DFT results

Q: What does HSE06 hybrid DFT give for sodium peroxide (NaO) (space group Cmce, No. 64)?
A: The calculated smallest direct gap is 4.649 eV.

Task: estimate the DFT (PBEsol) result for Fe₂Co₂Ni (space group R3m, No. 160).
Answer: net moment 1.73 μB per atom